| compound | space group | functional | Ca-3d N(E_F) per eV per Ca atom | In-5s N(E_F) per eV per In atom | In-5p N(E_F) per eV per In atom |
|---|---|---|---|---|---|
| Ca4In3 | R-3 | r²SCAN | 0.34 | 0.037 | 0.56 |